First-principles data

compound; space group; theory; lightness in the CIE L*a*b* color space; a* (CIELAB colour); color parameter b*; C*
cubic quadruple perovskite Mn7PbO12; -; r²SCAN+U; 50; 0.00; 7; 7
ZrLi2P2; P-3m1, trigonal; r2SCAN; 73; -7; 22; 23
Cr23C6; Fm-3m, cubic; r2SCAN; 80; 0.00; -1; 1
SnCo3N; Fd-3m, cubic; r2SCAN; 77; 1; 1; 2